r2SCAN predicts that the substitutional-interstitial Ti-O pair (Ti on the Ru site) in hexagonal Ru [P6_3/mmc, hexagonal] (supercell of 96 sites, pair distance 2.74 Å, 3 shared host neighbours, O with 4 neighbouring Ru) has a nearest O–Ru separation of 1.89 Å.